r2SCAN+U run on Ba2Mn0.5Zn0.5ReO6 in Fm-3m, disordered solid solution finished: mean first-shell distance R for Mn–O pairs = 2.16 Å, mean first-shell distance R for Zn–O pairs = 2.14 Å
r2SCAN meta-GGA run on zircon-type ZrSiO4, vacancy–lanthanum complex (V(O)–La(Zr)) finished: E(1−/1+) - E_VBM = 2.81 eV, E(2−/1−) - E_VBM = 5.35 eV
r2SCAN meta-GGA run on SrZrO3 in Pnma, neutral Sr vacancy, Sr-rich finished: formation energy before relaxation = 10.78 eV, ΔM_net = 2 μB
r2SCAN with HSE06 band edges run on skutterudite iridium triarsenide, hydrogen interstitial defect, defect formation energy minimized over growth conditions finished: formation energy (charge +1, Fermi level at VBM) = 1.89 eV, formation energy (charge 0, Fermi level at VBM) = 1.75 eV, formation energy (charge -1, Fermi level at VBM) = 2.40 eV
r2SCAN meta-GGA run on double perovskite strontium yttrium ruthenate (10-1), outermost layer O, subsurface O and O finished: m_loc of the uppermost Ru sites = 1.37 μB
r2SCAN with HSE06 band edges run on calcium bismuth vanadium oxide Ca2BiVO6 in Cmc21, tin-on-bismuth substitution finished: luminescence band width at 300 K for capture of a hole by the defect with charge -1 = 0.60 eV
HSE06 hybrid DFT run on Ba2HfSe2S2 in I4/mmm, chromium-on-hafnium substitution finished: acceptor ionization energy (1−/0) = 0.16 eV, E_CBM - E(1−/0) = 1.24 eV
r2SCAN+rVV10 run on SrMg2Sb2 in P-3m1, (10-12) surface, ending in half a plane of Sr over Mg finished: calculated E_g,surf = 1.31 eV
PBE0 run on HfZrO4 in Pc, Al on Zr's site next to W on Hf's site, an ordered alloy (remark: some electrons of Al_Zr–W_Hf(-4) may be the host's own) finished: E(4−/3−) - E_VBM = 5.64 eV
r2SCAN meta-GGA run on iridium silicide Ir2Si in Pnma, (100) slab, outermost layer Si, subsurface Ir finished: average surface stress (f_xx + f_yy)/2 (positive in tension) = 2.1 N/m
r2SCAN+rVV10 run on Sn0.244Ca0.756Te in Fm-3m, disordered solid solution finished: mixing enthalpy = 22.0 meV/atom, interaction parameter of mixing Ω_mix = 0.238 eV per shared site, density ρ = 4.83 g/cc, unit-cell volume increase over the Vegard value = 0.8 %
r2SCAN with HSE06 band edges run on orthorhombic barium fluoride, sulfur-on-fluorine substitution, 4c position, (x, y, z) = (0.47, 0.25, 0.83) (remark: further charges may be stable) finished: PL band width W(300 K) for electron capture by the 0 state = 0.61 eV